First-principles data

When CuAlI3Br in Cm is calculated with rVV10, the calculated bandgap is 0.5 eV. When Ga₂NAs in P3m1 is calculated with revTPSS, the volume per atom is 17 A^3/atom.